DFT results

crystal, symmetry, system, method, remark, result, experimental value
FeIr7, Fm-3m, -, r²SCAN, not the ground state, density of states within about 0.2 eV of the Fermi level 0.710 states/eV per atom; spin polarisation near the Fermi level -1.17 %; largest spin moment on one atom 3.458 μB, -
MnPd2Au, Fm-3m, -, LDA, -, density of states within about 0.2 eV of the Fermi level 0.284 states/eV per atom; mean Fermi velocity 6.116 10⁵ m/s; spin polarisation near the Fermi level 16.81 %; largest spin moment on one atom 3.797 μB, -
Sc3Au2Al2Zn2, Cm, -, HSE, -, density of states within about 0.2 eV of the Fermi level 0.318 states/eV per atom, -
K2ZrTaC6, Fm-3m, -, r²SCAN, doubtful, density of states within about 0.2 eV of the Fermi level 0.610 states/eV per atom, -
Al5P4As, R-3m, -, TM, -, density of states within about 0.2 eV of the Fermi level 0.283 states/eV per atom, -
La2NiO4, I4/mmm, -, GGA-PBEsol, not the ground state, density of states within about 0.2 eV of the Fermi level 0.261 states/eV per atom; spin polarisation near the Fermi level -57.37 %; largest spin moment on one atom 0.365 μB, "La2NiO4 (phase not stated): ordered moment 1.68 μB (for Ni, neutron diffraction)"
CaPd2SiP, I4mm, -, WC, -, density of states within about 0.2 eV of the Fermi level 0.449 states/eV per atom, -
Zn2LaSi2, P4/mmm, fixed Mg2LaSi2 cell, WC, -, density of states within about 0.2 eV of the Fermi level 0.346 states/eV per atom, -